Simulation summary

Al2Ba2Se5 (No. 61), (100)-oriented surface
functional: r²SCAN+rVV10
valence band maximum below the vacuum level: 5.0 eV

Cd2Ca2As2Se (No. 166), (01-15)-oriented surface
functional: r²SCAN+rVV10
valence band maximum below the vacuum level: 4.2 eV

ScAsS3 (Pnma), (001) surface
functional: r²SCAN
valence band maximum below the vacuum level: 6.1 eV

BeMgC (No. 194), (10-11)-oriented surface
functional: r²SCAN
valence band maximum below the vacuum level: 3.0 eV

VSbO5 (No. 19), (021)-oriented surface
functional: r²SCAN
valence band maximum below the vacuum level: 8.6 eV

MgS (No. 62), (001)-oriented surface
functional: r²SCAN
valence band maximum below the vacuum level: 6.0 eV

ZnK2Se2 (No. 72), (010)-oriented surface
functional: r²SCAN
valence band maximum below the vacuum level: 4.0 eV

Th2CsAs2P (No. 164), (0001)-oriented surface
functional: r²SCAN+rVV10
valence band maximum below the vacuum level: 1.7 eV